intermetallic Li₃Au₅ [No. 156] was studied in DFT (PBE) (remark: doubtful), where its atomic volume equals 17.1 Å³/atom.